Simulation summary

When body-centered orthorhombic BeH<sub>2</sub> is calculated with r²SCAN, the ∂E<sub>g</sub>/∂p is -73.8 meV/GPa, the calculated derivative of the band gap with respect to ln V is 1.91 eV, the calculated slope of the minimum direct gap vs. ln(V/V<sub>0</sub>) is 1.91 eV and the incompressibility K is 25.8 GPa.
We ran r²SCAN on AgCuAl2Se4 (I-42m) and found that its ∂E<sub>g</sub>/∂p is 63.4 meV/GPa, its calculated derivative of the band gap with respect to ln V is -4.21 eV, its calculated slope of the minimum direct gap vs. ln(V/V<sub>0</sub>) is -4.21 eV and its incompressibility K is 66.4 GPa.